AM05 gives LiCu3ZrTe4 [P-43m] an electron effective mass of 0.90 m_0.
WC predicts that Mg$_{2}$Hg$_{2}$SSe$_{3}$ [R3m, #160] (remark: doubtful: the gap is so narrow that the bands may be inverted) has an electron effective mass of 0.05 m_0.
r2SCAN gives SrMoTeO$_{6}$ [P312, #149] an electron effective mass of 2.11 m_0.
r2SCAN gives InAlP$_{2}$ [P$\bar{4}$m2, #115] (P = 2 GPa) an electron effective mass of 0.34 m_0.
MVS predicts that NaLi$_{5}$S$_{6}$ [R32, #155] has an electron effective mass of 0.34 m_0.
r2SCAN gives Zn$_{2}$SnSiO$_{6}$ [R3, #146] an electron effective mass of 0.27 m_0.
r2SCAN predicts that Ba$_{3}$RhC$_{3}$N$_{3}$ [P6$_{3}$/m, #176] (uniaxial strain ε = +1.6% along [11$\bar{2}$0]) has an electron effective mass of 0.73 m_0.
r2SCAN gives Ca$_{2}$HfTiO$_{6}$ [I4/m, #87] (P = 3 GPa) (remark: doubtful) an electron effective mass of 1.06 m_0.
rSCAN gives LiHg$_{2}$InSe$_{2}$S$_{2}$ [P$\bar{4}$, #81] (-1% (001) biaxial strain) an electron effective mass of 0.14 m_0.
r2SCAN+D3(BJ) gives C$_{8}$H$_{8}$OS$_{2}$ [P$\bar{1}$, #2] (+1.5% (001) biaxial strain) an electron effective mass of 4.87 m_0.
PBEsol gives K$_{2}$RuO$_{2}$F$_{4}$ [C2/m, #12] (remark: doubtful) an electron effective mass of 5.66 m_0.
BLYP gives SrNb$_{2}$S$_{6}$ [P$\bar{3}$1m, #162] (remark: doubtful) an electron effective mass of 1.58 m_0.
PBEsol gives Ga4TiO8 [C2/m] an electron effective mass of 0.77 m_0.
HSE06 gives CsScS$_{2}$ [R$\bar{3}$m, #166] an electron effective mass of 0.49 m_0.
r2SCAN gives AlB4N5 [I-4] (-3% uniaxial strain along [001]) an electron effective mass of 0.45 m_0.
r2SCAN gives InAl5P6 [C222] (-1.5% biaxial strain in the (001) plane) an electron effective mass of 0.34 m_0.